rutile SnO2 [P42/mnm], Sb on Sn's site next to Zn on Sn's site, charge 0, spin 1/2, about Cs symmetry, nucleus: Sn with 6 O at 2.02 to 2.10 Å, 4.8 Å from the atom with the most spin, mean of 2 alike by PBEsol on HSE06 geometries (remark: the isotropic part lacks core polarization) => isotropic ¹¹⁹Sn hyperfine coupling a 34.0 MHz, axial ¹¹⁹Sn hyperfine coupling b (A∥ = a + 2b) -0.25 MHz
adsorbate-free Nb(110) surface, ordered monolayer of the carboxylic acid C19H38O2 (R-COOH → RCOO* + ½ H2, R = octadecyl), 3.72 × 10¹⁴ molecules/cm², 2 per cell by BEEF-vdW on rev-vdW-DF2 geometries (remark: not checked against measurements; a carboxylate has bent over, and binds through its carbon too) => reaction energy per molecule (from the uncoated surface and the gas, negative if favourable) -3.89 eV
(101) surface of α-cristobalite SiO₂ with 4.9 Q³ silanols per nm², reaction O-Ti(OEt)3* + H2O → O-Ti(OH)(OEt)2* + EtOH (co-reactant's ligand exchange; following O-H* + Ti(OEt)4 → O-Ti(OEt)3* + EtOH; the grafted Ti is bonded to one O of the surface), lateral cell size 1.63 nm² by RPBE//r²SCAN+rVV10 (remark: r2SCAN+rVV10 missed its lab check on barriers) => activation barrier (from the adsorbed state) 0.51 eV, transition-state energy (relative to the separated reactants) 0.22 eV, reverse barrier (from the adsorbed products) 0.30 eV, overall barrier (largest rise from any state to a later one, desorption included) 0.51 eV
O2 adsorbed on bare Ni(100), coverage 1.04 per nm², intact by r²SCAN+rVV10 (remark: at best metastable, as a reacted form is lower in r2SCAN+rVV10) => shortest bond from adsorbate O to surface Ni 2.03 Å, largest change in O-O bond length on adsorption 0.160 Å
Y+P co-substituted HfO₂ with the tetragonal P42/nmc structure (cation-site fractions: 3.12% Y, 3.12% P), no applied stress, one SQS realization with cell contents Hf₃₀YPO₆₄ by r²SCAN+rVV10 => volume per cation site 33.15 Å³
GaAs(110) with OH on all top-layer Ga sites and H on all top-layer As sites, one per site, recoil ejection of OH from the surface, 1.35 nm² cell, 0 K, one simulation of a 4.743 eV kick along the outward normal to the whole OH unit, which is anchored by 1 O-Ga bond and whose O sits 0.49 Å below the top atom by r²SCAN molecular dynamics => magnetic moment within the OH's atomic spheres (at 7.62 fs) 0.00 μB, magnetic moment within the OH's atomic spheres (at 16.37 fs) 0.00 μB, magnetic moment within the OH's atomic spheres (at 26.87 fs) 0.00 μB, magnetic moment within the OH's atomic spheres (at 41.87 fs) 0.55 μB, magnetic moment within the OH's atomic spheres (at 59.87 fs) 0.62 μB, magnetic moment within the OH's atomic spheres (at 80.87 fs) 0.67 μB
a-GaZnO (Ga:Zn = 1:5), O atom (neighbours Zn at 1.87 Å (which has 4 O), Zn at 2.00 Å (4 O), Zn at 2.04 Å (4 O), Zn at 2.05 Å (4 O)), defect-free quenched configuration #7, spectral broadening 1 eV, measured ZnO peak used as the energy calibration standard by r²SCAN with half a core hole (remark: such values missed their lab check; a learned potential made the glass) => onset of the O K-edge absorption (where the cross-section reaches 0.25 Mb) 531.60 eV, centroid of the O K-edge absorption (over 528 to 548 eV) 539.19 eV, peak energy of the O K-edge absorption (1st of 4 peaks) 533.9 eV, peak energy of the O K-edge absorption (2nd of 4 peaks) 537.8 eV, peak energy of the O K-edge absorption (3rd of 4 peaks) 540.5 eV, peak energy of the O K-edge absorption (4th of 4 peaks) 544.9 eV
CHCHCHCH on the Al-terminated (101̄1) surface of Ni₂Al₃ by rev-vdW-DF2 (remark: this method missed its lab check) => formation energy (against CH4(g) and H2(g)) 3.82 eV